crystal, space group, system, functional, remark, result
tetragonal ordered ZnS0.75Se0.25, "I4/mmm, no. 139", -, DFT-HSE06, -, volume 17.0 Å³ per atom
monoclinic vanadium phosphide VP2, "C2/m, no. 12", +0.8% strain applied along the [001] axis, DFT-PBEsol, -, lowest optical phonon at the zone centre (negative if imaginary) 222.2 cm⁻¹
orthorhombic PtGeS, "Pca2_1, no. 29", -, DFT-HSE06, -, computed smallest direct gap 1.972 eV
La2PtAu, R3m, -, PET-MAD-S 1.6 (machine-learned potential), without LO-TO splitting, top optical phonon 132 cm⁻¹
hexagonal Mg2NiAl3 intermetallic, "P6_3/mmc, no. 194", -, EAM (force field), -, lowest optical phonon at the zone centre (negative if imaginary) 67.62 cm⁻¹
orthorhombic ZnCu2SiS2Se2, "Fmm2, no. 42", -, LDA (VWN), -, mean electron mass 0.13 electron masses
rhombohedral ordered AlP0.125As0.375Sb0.5, "R3m, no. 160", -, DFT-PBEsol, -, bulk modulus 62 GPa
hexagonal hafnium zirconium titanium nitride Hf2Zr3TiN6, "P-62m, no. 189", -, DFT-r2SCAN, -, resistivity at 300 K 24.7 μΩ cm
orthorhombic Ti5AlMo3Ni3 intermetallic, "Cmm2, no. 35", -, DFT-r2SCAN, -, volume 14.4 Å³ per atom
monoclinic potassium lead hafnium telluride K2PbHfTe4, "P2/m, no. 10", -, DFT-r2SCAN, -, lowest optical phonon at the zone centre (negative if imaginary) 37.45 cm⁻¹
cubic Mn3Pt intermetallic, "Pm-3m, no. 221", +3% biaxial (110) strain at constant perpendicular cell length, WC, -, net moment 0.54 μB per atom
PdAl, R-3m, -, HSE12, -, computed band gap 0.00 eV
cubic VW intermetallic, "Fd-3m, no. 227", -, DFT-r2SCAN, -, bulk modulus 258 GPa
tetragonal ScZr2Al intermetallic, "P4/mmm, no. 123", -, rVV10, -, energy of formation -0.27 eV per atom
hexagonal Cu3Ni intermetallic, "P6_3/mmc, no. 194", -, EAM (force field), -, volume 11.8 Å³ per atom
Mg2Y2LuIn, P-3m1, -, DFT-r2SCAN, -, volume 26.3 Å³ per atom